Calculated properties

At the optB88-vdW//rev-vdW-DF2 level, the reaction Ru(tmm)(CO)3* → Ru(CO)3* + tmm* on Ru(0001) precovered with 10.1 O per nm² (1.59 nm² cell, tmm: trimethylenemethane) (remark: the same calculation in rev-vdW-DF2 missed its lab check on clean surfaces' barriers; the barrier may be far too high, as the path may not begin at the reactant's lowest pose; DFT didn't follow the whole path; the clean surface's value is doubtful; it binds differently on the clean surface) shows a transition-state destabilization relative to the clean surface, both energies referenced to the gas (positive = less stable) of 2.94 eV.
At the optB88-vdW//rev-vdW-DF2 level, splitting of HCOOH* into HCO* and OH* on the (110) face of molybdenum with preadsorbed fluorine at 7.1 × 10¹⁴ cm⁻² (supercell area of 1.12 nm²) (remark: the same calculation in rev-vdW-DF2 missed its lab check on clean surfaces' barriers; the barrier may be too high, as the path starts above the reactants' lowest state; the layer rearranges into a higher form than its reference, and a lower one may exist) shows a transition-state destabilization relative to the clean surface, both energies referenced to the gas (positive = less stable) of 0.61 eV.
At the RPBE//rev-vdW-DF2 level, the reaction H2* → 2 H* on Rh(111) precovered with 7.0 Cl per nm² (1.01 nm² cell) (remark: it binds differently on the clean surface) shows a transition-state destabilization relative to the clean surface, both energies referenced to the gas (positive = less stable) of 0.66 eV.